DFT results

Q: What does DFT (PBEsol) give for wurtzite CdS (-2% biaxial strain parallel to (10-10)) (remark: doubtful)?
A: The mean electronic dielectric constant ε∞ is 6.269 and the direction-averaged n(0) is 2.504.
In experiments on unstrained CdS (P63mc), the refractive index is 2.5 (average index). In experiments on unstrained CdS (wurtzite, P63mc), the electronic permittivity is 5.4.

Q: What does HSE06 hybrid DFT give for monoclinic CdMnSe₂ (No. 8)?
A: The computed energy band gap is 2.1 eV.

Task: estimate the r2SCAN+D3(BJ) result for tetragonal AuCu₂S₂ (No. 139).
Answer: V/N 17 Å³/atom

Task: estimate the r2SCAN+rVV10 result for Te2Se (P63mc) (+3% uniaxial strain along [0001]).
Answer: V/N 31 Å³/atom

Q: What does DFT (PBEsol) give for rhombohedral Mo₂V₃ (No. 166) (uniaxial strain ∥ [11-20]: -3%)?
A: The computed energy band gap is 0.0 eV.

Q: What does r2SCAN+D3(BJ) give for monoclinic Ge₂SSe₅Sn (No. 8) (remark: doubtful)?
A: The reciprocal of the direction-averaged inverse hole effective mass is 0.409 m0.

Q: What does EAM (force field) give for Co3PtNi2 (P2/m)?
A: The V/N is 11 Å³/atom.

Q: What does r2SCAN+D3(BJ) give for monoclinic ReSe₄V (No. 8) (under 6 GPa)?
A: The maximum first-shell bond length around selenium is 2.553 angstrom and the volumetric strain is -9.626 %.